Calculated properties

With r2SCAN+rVV10, we obtain for cubic Sc2Ir6C (scandium iridium carbide) [Fm-3m] a mass per unit volume of 16.52 g/cm^3, a decomposition energy (negative if stable) of -83 meV atom⁻¹, a crystal binding energy relative to isolated atoms of 7.47 eV/atom and a density of states at the Fermi level of 0.32 per eV per atom.
Calculations on trigonal ScBe2P2 (scandium beryllium phosphide) [P-3m1] with PBEsol with the coupling to phonons yield a Sommerfeld coefficient of 4.79 mJ/(mol K²).